First-principles data

| compound | symmetry | theory | remark | energy of mixing from CsGaS2 and RbGaS2 in the C2/c structure [meV/atom] |
|---|---|---|---|---|
| monoclinic ordered Cs0.25Rb0.75GaS2 | No. 5 | r²SCAN0 | doubtful: it includes the strain energy of another functional's geometry | 2.231 |